First-principles data

Calculations on Si3N4 (P63/m) (β-Si3N4-type structure, in shear on (10-10) along [-12-10], other stresses relaxed) with DFT-r2SCAN yield a shortest Si–N bond length at peak stress among bonds present in the unstrained crystal of 1.68 angstrom and a largest separation of initially neighbouring silicon and nitrogen atoms at the highest stress reached of 1.82 angstrom.